Crystal; Space group; System; Functional; Remark; Isotropic ⁷³Ge hyperfine coupling a [MHz]; Axial ⁷³Ge hyperfine coupling b (A∥ = a + 2b) [MHz]
zinc blende Si0.5Ge0.5; F-43m; C in an interstitial position, an ordered alloy, charge -1, spin 1/2, about Cs symmetry, nucleus: Ge with 4 Si at 2.37 to 2.40 Å, 3.72 Å from the atom with the most spin, mean of 2 alike; DFT-HSE06; the isotropic part lacks core polarization; -14.1; -1.23